Simulation summary

With LAK on r²SCAN geometries, we obtain for an In atom (with a share of the trapped electrons; neighbours O at 2.10, 2.10 and 2.19 Å; nearest metal Ga at 2.67 Å; 1.67 Å from the defect) at an O vacancy (charge 0; the missing O was bonded to 1 In and 2 Ga; nearest metals In at 1.7 Å, Ga at 1.8 Å, Ga at 2.8 Å, Ga at 3.1 Å and In at 3.3 Å) in amorphous indium gallium oxide with an atomic In:Ga ratio of 1:2 (remark: such values missed their lab check, which had only other elements; a learned potential made the glass; includes a lasting rearrangement of the glass) a C_Q (e²qQ/h) of ¹¹⁵In of -346 MHz and an EFG asymmetry parameter η of 0.82.

With ωB97M-V//ωB97X-D3(BJ), we obtain for the WO2Cl2·HN(CH3)2 reactant complex preceding gas-phase protolysis to WO2(N(CH3)2)Cl + HCl (multiplicity = 1) (remark: not checked against measurements) a H_rel (298 K, separated reactants as zero) of -106.6 kJ/mol.